Calculated properties

Within DFT (PBEsol), the band of the Si-O stretch of OH bonded to Si and Zr (one mode per cell) at the reacting site after the step Zr-O-H* + HfCl4 → Zr-O-HfCl3* + HCl (earlier: ZrCl4 binds at O-H and loses Cl as HCl, then H2O replaces the grafted group's Cl with OH, releasing HCl (three times)) on α-cristobalite SiO₂(101) with a single-silanol density of 4.9 nm⁻² (lateral cell size 1.6 nm²) (remark: not checked against measurements; the product may have lower forms; less sure, as it couples to atoms that were held; rough, from few k-points) is found to have an integrated IR absorption intensity per cell, summed over both in-plane polarisations of 260 km/mol.